DFT results

compound, symmetry, system, theory, remark, result
double perovskite Ca2AlNbO6, -, positive charge carriers (holes), HSE06 + spin-orbit coupling, -, Seebeck coefficient α for a doping density of 1e+18/cm³ at 600 K 859 μV/K; Seebeck coefficient α for a doping density of 1e+19/cm³ at 600 K 661 μV/K; Seebeck coefficient α for a doping density of 1e+20/cm³ at 600 K 462 μV/K; Seebeck coefficient α for a doping density of 1e+21/cm³ at 600 K 266 μV/K
TbFe2B2, I4/mmm, -, DFT-r2SCAN, "In frozen waves, with the same functional and other k-points, the mode nearest to the one at 322 cm⁻¹ lies at 306, so that frequency is doubtful", pressure dependence ∂ν_i/∂P of the highest-frequency vibration 3.4 cm-1/GPa; mode Grüneisen parameter γ(ω_max) 0.85; elastic bulk modulus 135 GPa
Ba2SrTi2O7, I4/mmm, electrons, r²SCAN + spin-orbit coupling, -, Seebeck coefficient α for a doping density of 1e+18/cm³ at 300 K -520 μV/K; Seebeck coefficient α for a doping density of 1e+19/cm³ at 300 K -323 μV/K; Seebeck coefficient α for a doping density of 1e+20/cm³ at 300 K -142 μV/K; Seebeck coefficient α for a doping density of 1e+21/cm³ at 300 K -28 μV/K
CoMn(PO4)2, P21/m, 300 K, r²SCAN+U, -, lattice thermal conductivity 5.9 W/mK; isotope-pure lattice thermal conductivity (LTC) 5.9 W/mK; lattice thermal conductivity at a crystallite size of 100 nm 4.0 W/mK; thermal diffusivity of the lattice 2.4 mm²/s; isochoric heat capacity Cv 2.43 MJ/(m³ K); anharmonic phonon linewidth as a percentage of phonon frequency (weighted by heat capacity) 1.8
SrCa3Se4, P4/mmm, -, r²SCAN+rVV10, without LO-TO splitting, maximum zone-center phonon frequency (no LO-TO splitting) 220 cm-1
WMoO6, R3m, positive charge carriers (holes), HSE06 + spin-orbit coupling, -, Seebeck coefficient α for a doping density of 1e+18/cm³ at 900 K 850 μV/K; Seebeck coefficient α for a doping density of 1e+19/cm³ at 900 K 651 μV/K; Seebeck coefficient α for a doping density of 1e+20/cm³ at 900 K 453 μV/K; Seebeck coefficient α for a doping density of 1e+21/cm³ at 900 K 254 μV/K
ZrCuGeAs, P4/nmm, -, r²SCAN + spin-orbit coupling, "The undoped crystal's own electrons and holes change the coefficient by 10 μV/K or more up to 10²¹ per cm³ at 300 K, up to 10²¹ at 600 K and up to 10²¹ at 900 K, and the second set's often at heavier doping and lower temperature too. Those values, of which some even have their sign reversed, hang on the overlap, and on giving electrons and holes the same relaxation time. r2SCAN can close a real gap", "σ/τ (undoped, 300 K) 190 ×10¹⁸ per Ω m s; σ/τ (undoped, 600 K) 190 ×10¹⁸ per Ω m s; σ/τ (undoped, 900 K) 190 ×10¹⁸ per Ω m s"
3R-calcium digermanide, -, -, r²SCAN + spin-orbit coupling, "The undoped crystal's own electrons and holes change the coefficient by 10 μV/K or more up to 10²⁰ per cm³ at 300 K, up to 10²⁰ at 600 K and up to 10²⁰ at 900 K, and the second set's often at heavier doping and lower temperature too. Those values, of which some even have their sign reversed, hang on the overlap, and on giving electrons and holes the same relaxation time. r2SCAN can close a real gap", "σ/τ (undoped, 300 K) 71 ×10¹⁸ per Ω m s; σ/τ (undoped, 600 K) 72 ×10¹⁸ per Ω m s; σ/τ (undoped, 900 K) 74 ×10¹⁸ per Ω m s"
BiVO4 (bismuth vanadate), Pbcn, n-type conduction, HSE06 + spin-orbit coupling, -, Seebeck coefficient α for a doping density of 1e+18/cm³ at 600 K -791 μV/K; Seebeck coefficient α for a doping density of 1e+19/cm³ at 600 K -593 μV/K; Seebeck coefficient α for a doping density of 1e+20/cm³ at 600 K -395 μV/K; Seebeck coefficient α for a doping density of 1e+21/cm³ at 600 K -202 μV/K
Ba3Ru2IrO9, R-3m, -, DFT-r2SCAN, -, net spin moment 0.00 Bohr magnetons per atom
Ca2BiVO6, Cmc21, positive charge carriers (holes), r²SCAN + spin-orbit coupling, -, Seebeck coefficient α for a doping density of 1e+18/cm³ at 300 K 707 μV/K; Seebeck coefficient α for a doping density of 1e+19/cm³ at 300 K 509 μV/K; Seebeck coefficient α for a doping density of 1e+20/cm³ at 300 K 310 μV/K; Seebeck coefficient α for a doping density of 1e+21/cm³ at 300 K 109 μV/K
AsSe2, C2/m, -, r²SCAN+rVV10, -, volume per atom 25.6 A^3/atom